Simulation summary

At the r2SCAN level, a Ga atom (bonded to 4 O; 3.89 Å from the defect) at an O vacancy holding one H (charge +1; as H on metal; the missing O was bonded to 4 In; nearest metals In at 2.0 Å, In at 2.3 Å, In at 2.5 Å, In at 2.7 Å and In at 3.6 Å) in non-crystalline In–Ga–Zn oxide with [In]:[Ga]:[Zn] = 2:1:1 (remark: not checked against measurements; a learned potential made the glass; without the cell's charged background, about 0.2 eV higher per unit of positive charge; with the core hole its sign may differ) shows an initial-state Ga 1s core-level shift (CLS) from the mean Ga binding energy in the defect-free film of 0.30 eV and a Ga 1s binding energy shift in the initial-state approximation, relative to the same atom without the defect of -0.04 eV.
At the r2SCAN level, an O atom (bonded to 3 Ga; 3.26 Å from the defect) at interstitial H (charge -1; as a hydroxyl; nearest metals Ga at 2.5 Å, Ga at 2.6 Å, Ga at 2.6 Å, Ga at 2.7 Å and Ga at 2.8 Å) in amorphous GaZnO_x (Ga/Zn = 5/1) (remark: such values missed their lab check; a learned potential made the glass; metals trap two of the electrons, and in HSE06 such forms are almost never as stable as charge +1) shows a ¹⁷O NMR quadrupolar coupling parameter C_Q of 4.52 MHz and an electric field gradient asymmetry parameter of 0.39.
According to r2SCAN on r2SCAN+rVV10 geometries, a free-standing (010) film of 4 cation layers cut from antipolar orthorhombic (Pbca) ZrO2 (indexed on a 10.1 × 5.3 × 5.1 Å cell, bare) (remark: not checked against measurements) has a surface energy γ (mean of both faces) of 1.68 J/m^2, a relative energy ΔE referenced to monoclinic P21/c bulk of 712.5 meV per cation, an E_rel of the parent crystal (reference: bulk monoclinic P21/c) of 39.8 meV per cation and an absolute difference in E_vac between the top and bottom surfaces of 0.00 eV.
At the PBEsol level, a homoepitaxial Mo adatom at a close-packed step of Mo(110), W solute atoms sitting in every other site of the step edge (remark: the same calculation in r2SCAN+rVV10 missed its lab check on barriers; the added element's arrangement is assumed) shows an upper-terrace diffusion barrier (hopping) of 0.685 eV, a barrier to adatom hopping along the ascending step edge, on the lower terrace side of 0.734 eV, a step-descent barrier by hopping, from the upper step edge of 1.698 eV, an additional step-edge barrier for hopping down, taken as descent saddle energy minus terrace saddle energy of 1.309 eV, a step-descent barrier by exchange, from the upper step edge of 0.728 eV and an ESB for descent by exchange (descent transition state relative to terrace transition state) of 0.338 eV.
According to scalar-relativistic r2SCAN, the isolated neutral Mo–Os diatomic system (lowest-lying state found, unrestricted orbitals) has a ⟨S**2⟩ at r = 0.35 Å of 1.00, a ⟨S**2⟩ at r = 0.4 Å of 0.65, a ⟨S**2⟩ at r = 0.45 Å of 6.01, a ⟨S**2⟩ at r = 0.5 Å of 6.00, a ⟨S**2⟩ at r = 0.6 Å of 6.00 and a ⟨S**2⟩ at r = 0.7 Å of 6.00.
At the harmonic transition-state theory on optB88-vdW//rev-vdW-DF2 level, CHCHCCCH2CHC* + O* -> CCHCH2CCCHC* + OH* on Ir (111) (remark: the same calculation in rev-vdW-DF2 missed its lab check on barriers; a much lower path may exist) shows a lg(k_f/s⁻¹) at 200 °C, site-normalised, unit coverages of -4.2, a lg(k_f/s⁻¹) at 300 °C, site-normalised, unit coverages of -1.1, a lg(k_f/s⁻¹) at 400 °C, site-normalised, unit coverages of 1.1 and a log10(k_rev/s⁻¹) at 300 °C, per site at unit coverages of 3.5.
According to r2SCAN, the point defect Be_Si in low quartz (O2Si) (net magnetization 1 μB (q = -1), 0 μB (q = -2)) (remark: such values missed their lab check) has a Franck–Condon energy E_FC in final charge state -1, from the ground-state geometry of initial charge state -2 of 0.70 eV, a Huang–Rhys factor for lattice relaxation after the charge-state change -2 → -1, evaluated in charge state -1 of 11, an effective phonon energy at charge -1, -1/-2 configuration coordinate of 46 meV, a Franck–Condon energy E_FC in final charge state -2, from the ground-state geometry of initial charge state -1 of 0.74 eV, a Huang–Rhys factor for lattice relaxation after the charge-state change -1 → -2, evaluated in charge state -2 of 11 and an effective phonon energy at charge -2, -1/-2 configuration coordinate of 49 meV.
According to optB88-vdW on rev-vdW-DF2 geometries, an ordered monolayer of the alkyne C8H6 (Si-H* + R-C≡CH → Si-CH=CHR*, R = phenyl) on H-passivated Si(100)-2×1 surface with H–Si–Si–H dimers (3.38 molecules per square nanometre, with 2 in the computational cell) (remark: not checked against measurements) has a reaction energy per molecule relative to the uncoated surface and gas-phase molecules (negative = favorable) of -2.54 eV.
According to r2SCAN, a nearest-neighbor Al_Ga–F_i pair in monoclinic indium gallium zinc oxide (InGaZnO4) (space group P2/m, No. 10) (Ga and Zn ordered in rows, charge -1, atom: O with 1 Ga at 1.81 Å, 1 Al at 1.90 Å, 2 Zn at 2.18 Å and 1 F at 2.27 Å, 1.9 Å from the defect) has a ground-state q_Bader(O) of -1.41 e and a defect-induced change in the Bader charge on oxygen of -0.11 e.
According to binary-encounter-Bethe (BEB) theory on Hartree-Fock orbitals with an ωB97M-V threshold, gaseous ZrHCl3 (name: trichlorohydridozirconium) (remark: not checked against measurements; Hartree-Fock's electronic state may differ from DFT's) has a Maxwellian EII rate coefficient at kT_e = 2 eV of 1.6e-16 m³/s, a Maxwellian EII rate coefficient at kT_e = 3 eV of 1.9e-15 m³/s, a Maxwellian EII rate coefficient at kT_e = 5 eV of 1.5e-14 m³/s and a Maxwellian EII rate coefficient at kT_e = 10 eV of 8.7e-14 m³/s.
At the ωB97X-D3(BJ) level, gaseous Mo(CO)5 (name: pentacarbonylmolybdenum) shows a shortest center-to-ligand Mo-C distance of 1.933 Å, a maximum Mo–C distance (central atom to ligand) of 2.055 Å, a min ∠C-Mo-C of 88 deg and a maximum C–Mo–C valence angle of 177 deg.
At the transition-state theory on HSE06-D3(BJ)//r2SCAN+rVV10 level, the reaction BH2* → BH* + H* (decomposition of an adsorbed fragment; the group's H moves to a surface Si atom that is three or more bonds from its site, and its B atom bonds to a surface Si atom that is two bonds from its site) at the two atoms of one dimer (Si-BH2 and Si-H) on otherwise clean Si(001)-2×1, with one C atom just under the site (2.36 nm² cell) (remark: r2SCAN+rVV10 missed its lab check on barriers; the surface rearranged as it relaxed) shows a log₁₀ of the first-order rate constant for barrier crossing at 400 °C, in s⁻¹ of 6.2, a log₁₀ of the first-order rate constant for barrier crossing at 600 °C, in s⁻¹ of 7.7, a log₁₀ of the first-order rate constant for barrier crossing at 800 °C, in s⁻¹ of 8.6 and a log₁₀ of the first-order rate constant for barrier crossing at 1000 °C, in s⁻¹ of 9.3.
At the HSE06-D3//r2SCAN+rVV10 level, atomic F adsorbed on fluorinated bixbyite In2O3(111), with 3.4 bridging F per nm² (θ = 0.56 nm⁻²) (remark: not checked against measurements; the program warned about an electronic state; a self-trapped state could be lower; the gap nearly closes, so it's sensitive to the cell and method) shows an adsorption energy (negative if bound) of -1.37 eV and an E_ads (vs. ½ F2) of -0.59 eV.
At the harmonic transition-state theory on r2SCAN+rVV10//rev-vdW-DF2 level, the reaction NH* → H* + N* on Co/Si-terminated CoSi2(110) (remark: the same calculation in rev-vdW-DF2 missed its lab check on barriers) shows a log10 k_fwd (s⁻¹) at 200 °C of -4.0, a log10 k_fwd (s⁻¹) at 300 °C of -1.0, a log10 k_fwd (s⁻¹) at 400 °C of 1.1 and a log10(k_rev/s⁻¹) at 300 °C, per site at unit coverages of 5.1.
At the transition-state theory on r2SCAN+rVV10 level, RuO4 adsorbed on a full inhibitor layer of 1,2,4-triazole (bound by triazole + NH2* → C2H2N3* + NH3; 3.4 per nm²), less one molecule per cell, on amorphous Si3N4 with 4.3×10¹⁴ cm⁻² NH2 and 4.3×10¹⁴ cm⁻² NH (1.16 nm² surface unit cell) (remark: not checked against measurements; one patch of a glass that a learned potential made; the slab has a lower form; with estimated vibrations) shows an Arrhenius activation energy of molecular desorption at 250 °C of 0.52 eV, a log10 A (s⁻¹), molecular desorption, 250 °C of 15.4, a log10 of the first-order rate constant for molecular desorption in s⁻¹ at 150 °C of 9.2, a log10 of the first-order rate constant for molecular desorption in s⁻¹ at 250 °C of 10.4 and a log10 of the first-order rate constant for molecular desorption in s⁻¹ at 350 °C of 11.2.
According to r2SCAN, substitutional Cr solute on the Cu site at a coherent (111) twin boundary in cubic Cu (space group Fm-3m, No. 225) (remark: not checked against measurements) has an E_seg at the site nearest the fault plane, negative for binding of -0.001 eV and an E_seg at the most stable site near the fault, negative for binding of -0.005 eV.